Computed values

- SrGeS2 (P21/c): r²SCAN+rVV10 pressure coefficient of the mean refractive index 36.40 10⁻³ per GPa, maximum stress-optic constant C 79.44 per TPa, largest longitudinal-mode acousto-optic figure of merit 82.4 10⁻¹⁵ s³/kg, maximum Brillouin figure of merit n⁷p²/(ρv) 2476 10⁻⁹ m² s/kg
- BaAl2TeBr6 (P1): r²SCAN+rVV10 pressure coefficient of the mean refractive index 70.18 10⁻³ per GPa, maximum Brillouin figure of merit n⁷p²/(ρv) 629.9 10⁻⁹ m² s/kg
- BiMgO(BO3) (Pnma): r²SCAN+rVV10 pressure coefficient of the mean refractive index 9.30 10⁻³ per GPa, maximum stress-optic constant C 12.32 per TPa, largest longitudinal-mode acousto-optic figure of merit 18.2 10⁻¹⁵ s³/kg, maximum Brillouin figure of merit n⁷p²/(ρv) 355.2 10⁻⁹ m² s/kg
- Cs2Se2 (Immm): PBEsol pressure coefficient of the mean refractive index 54.29 10⁻³ per GPa, maximum stress-optic constant C 71.84 per TPa, largest longitudinal-mode acousto-optic figure of merit 120.23 10⁻¹⁵ s³/kg, maximum Brillouin figure of merit n⁷p²/(ρv) 1046.1 10⁻⁹ m² s/kg
- RbTlSe (P21/m): r²SCAN+rVV10 pressure coefficient of the mean refractive index 58.51 10⁻³ per GPa, largest longitudinal-mode acousto-optic figure of merit 245.6 10⁻¹⁵ s³/kg, maximum Brillouin figure of merit n⁷p²/(ρv) 1183.8 10⁻⁹ m² s/kg
- NaInO2 (Fd-3m): r2SCAN pressure coefficient of the mean refractive index -2.83 10⁻³ per GPa, maximum stress-optic constant C 3.44 per TPa, largest longitudinal-mode acousto-optic figure of merit 1.37 10⁻¹⁵ s³/kg, maximum Brillouin figure of merit n⁷p²/(ρv) 7.7 10⁻⁹ m² s/kg
- Tl3BaInI6 (I4mm): r2SCAN pressure coefficient of the mean refractive index 77.09 10⁻³ per GPa, maximum stress-optic constant C 114.12 per TPa, largest longitudinal-mode acousto-optic figure of merit 205.52 10⁻¹⁵ s³/kg, maximum Brillouin figure of merit n⁷p²/(ρv) 1577.6 10⁻⁹ m² s/kg
- Rb2SnP2 (Ibam): r2SCAN pressure coefficient of the mean refractive index 10.24 10⁻³ per GPa, maximum stress-optic constant C 43.5 per TPa, largest longitudinal-mode acousto-optic figure of merit 24.98 10⁻¹⁵ s³/kg, maximum Brillouin figure of merit n⁷p²/(ρv) 405.5 10⁻⁹ m² s/kg